First-principles data

We ran rev-vdW-DF2 on SiC on CsCl-type RuSi(110) terminated by both Ru and Si and found that its minimum adsorbate–surface C–Si distance is 1.80 Å, its minimum adsorbate–surface C–Ru distance is 2.13 Å, its minimum Si-Si bond length between adsorbate and surface is 2.64 Å, its minimum adsorbate–surface Si–Ru distance is 2.70 Å and its d(C–Si) in the adsorbate is 1.80 Å.